{"formula": "TaW", "sg": "#146", "xc": "rSCAN", "remark": "doubtful: it includes the strain energy of another functional's geometry", "energy of mixing from Ta and W in the Pm-3n structure [meV/atom]": 2.318}